formula; space group; system; method; remark; result
Al7P3As4; C2; +2% biaxial strain in the (001) plane, other dimensions held; GGA-PBE; -; "hole conductivity effective mass (directional harmonic mean) 0.269 m_e; strain-induced change in total energy 9.216 meV atom⁻¹; mean biaxial stress (tension positive) 3.224 GPa"
ScGaO3; R32; -; GGA-PBEsol; doubtful; hole conductivity effective mass (directional harmonic mean) 1.393 m_e
Ga2CaSe4; I-4; -; r²SCAN; -; hole conductivity effective mass (directional harmonic mean) 1.154 m_e
AlLaO3; Imma; +1.2% biaxial strain in the (001) plane; r²SCAN; doubtful; hole conductivity effective mass (directional harmonic mean) 1.694 m_e